Calculations on AlCl⁻ formation through loss of neutral OH in DEA to gaseous AlCl(OH) with CCSD(T)//ωB97X-D3(BJ) (remark: not checked against measurements) yield a thermochemical reaction threshold ΔE(0 K) of 3.26 eV.